Computed values

| formula | symmetry | case | theory | remark | theoretical smallest direct gap [eV] |
|---|---|---|---|---|---|
| Ba3SrZn2P2Sb2 | Pm | constrained to the Ba3SrZn2As2Sb2 lattice | r²SCAN | - | 0.831 |
| Ga4C3 (gallium carbide) | R-3m | (0001) in-plane biaxial strain of +1.6%, no out-of-plane cell relaxation | evGW0@PBEsol | - | 1.866 |
| Pb3Sn2Se4Te | R3m | - | LAK | doubtful: the cell's symmetry or starting geometry may have kept it from a lower structure | 0.619 |
| CsRb2KF4 (cesium rubidium potassium fluoride) | Imm2 | constrained to the CsRb2AgF4 lattice | HSE06 | - | 6.754 |